First-principles data

Within DFT-r2SCAN, La2Pd3Ga4Sn (space group P-4m2, no. 115) is found to have a B0 of 98 GPa.
ScRh2In (space group P4/mmm, no. 123) was studied in DFT-r2SCAN, where its B0 equals 164 GPa.
Cd2Mn3O8 (space group C2/m, no. 12) was studied in r2SCAN+U, where its B0 equals 157 GPa.
LuBe13 (space group Fm-3c, no. 226) was studied in DFT-r2SCAN, where its B0 equals 115 GPa.
Within DFT-r2SCAN, corundum-type Mg4Ta2O9 is found to have a B0 of 163 GPa.
Sr2PdGa3 (space group Pmm2, no. 25) was studied in DFT-r2SCAN, where its B0 equals 50 GPa.
Within DFT-r2SCAN, Mg3ZnBi (space group P21/m) is found to have a B0 of 42 GPa.
BaCuP (space group P63/mmc) was studied in DFT-r2SCAN, where its B0 equals 64 GPa.
MnNbS5 (space group P21/m) was studied in r2SCAN+rVV10, where its B0 equals 35 GPa.
Within DFT-r2SCAN, NiPt2Si4 (space group R-3m, no. 166) is found to have a B0 of 176 GPa.
La4SbAs3 (space group Pmmm, no. 47) was studied in r2SCAN+rVV10, where its B0 equals 67 GPa.
Within r2SCAN+U, Er5Mo2O12 (space group C2, no. 5) is found to have a B0 of 175 GPa.
Within DFT-r2SCAN, HoPt2Si2 (space group P4/nmm, no. 129) is found to have a B0 of 170 GPa.
Within r2SCAN+rVV10, C12H36AgBiI12N4 (space group P-1, no. 2) is found to have a B0 of 14 GPa.
Within r2SCAN+U, Mo2O5 (molybdenum(V) oxide) (space group I-4, no. 82) is found to have a B0 of 144 GPa.
Within DFT-r2SCAN, KLa5V2O13 (space group C2/m, no. 12) is found to have a B0 of 99 GPa.
Within DFT-r2SCAN, Y4N3S (space group R-3m) is found to have a B0 of 142 GPa.
Within DFT-r2SCAN, TiTa5Nb4 (space group P4/mmm, no. 123) is found to have a B0 of 177 GPa.
η-carbide-type Ti4Cu2O was studied in DFT-r2SCAN, where its B0 equals 166 GPa.
ScRuGa2 (space group P2_1/m, no. 11) was studied in DFT-r2SCAN, where its B0 equals 127 GPa.
Within DFT-r2SCAN, Ca2Au3Al4Ge2 (space group Cmmm, no. 65) is found to have a B0 of 86 GPa.
Within DFT-r2SCAN, Ti2WC3 (space group C2/m, no. 12) is found to have a B0 of 306 GPa.
Within r2SCAN+rVV10, C6H4BO2Br (space group C2/c) is found to have a B0 of 11 GPa.
Rb2MnO4 (space group Pnma) was studied in r2SCAN+U, where its B0 equals 28 GPa.